Relaxed structures from a DFT study of the reaction RuO4* → RuO3* + O* on Ru/Si-terminated CsCl-type RuSi(110) precovered with 6.2 Cl per nm²

They can include metastable forms and reference structures, such as a clean host or a free molecule. Learned potentials proposed many of the starting structures, and made any amorphous part.

A slab (Cl6Ru32Si32), relaxed in rev-vdW-DF2 with the first 32 atoms held:
70
Lattice="10.1525 0 0 -3.3842 9.5719 0 0 0 22.5" pbc="T T F"
Ru 0.846 1.196 6
Si 3.384 1.196 6
Ru 5.922 1.196 6
Si 8.46 1.196 6
Si 0 3.59 6
Ru 2.538 3.59 6
Si 5.076 3.59 6
Ru 7.614 3.59 6
Ru -0.846 5.982 6
Si 1.692 5.982 6
Ru 4.23 5.982 6
Si 6.768 5.982 6
Si -1.692 8.375 6
Ru 0.846 8.375 6
Si 3.384 8.375 6
Ru 5.922 8.375 6
Si 0 0 8.072
Ru 2.538 0 8.072
Si 5.076 0 8.072
Ru 7.614 0 8.072
Ru -0.846 2.393 8.072
Si 1.692 2.393 8.072
Ru 4.23 2.393 8.072
Si 6.768 2.393 8.072
Si -1.692 4.786 8.072
Ru 0.846 4.786 8.072
Si 3.384 4.786 8.072
Ru 5.922 4.786 8.072
Ru -2.538 7.179 8.072
Si 0 7.179 8.072
Ru 2.538 7.179 8.072
Si 5.076 7.179 8.072
Ru 5.902 1.175 10.05
Ru 7.621 3.596 10.017
Ru 0.842 1.178 10.064
Si -0.034 3.583 10.138
Ru 2.539 3.559 10.074
Ru -0.827 6.008 10.065
Ru 4.238 5.989 10.085
Ru 0.851 8.375 10.135
Ru 5.935 8.365 10.105
Si 3.383 1.196 10.179
Si 8.443 1.223 10.171
Si 6.8 5.948 10.171
Si 1.745 5.967 10.241
Si -1.709 8.389 10.21
Si 3.401 8.384 10.18
Si 5.073 3.579 10.27
Ru 7.619 0.098 12.136
Ru -0.844 2.415 12.099
Si 1.665 2.506 12.137
Ru 6.06 4.69 12.131
Ru 0.746 4.839 12.146
Si 5.025 7.129 12.11
Ru 7.548 7.142 12.149
Si -0.065 7.202 12.129
Ru 2.454 0.108 12.163
Si 5.186 0.052 12.214
Ru 4.272 2.302 12.208
Ru 2.515 7.26 12.232
Si 6.779 9.52 12.347
Si -1.67 4.768 12.489
Si 6.829 2.37 12.781
Si 2.389 5.295 13.64
Cl 4.232 4.19 14.059
Cl 3.887 0.504 14.219
Cl 5.608 9.518 14.319
Cl 7.848 6.014 14.403
Cl 6.888 2.494 14.914
Cl 2.611 6.998 14.922
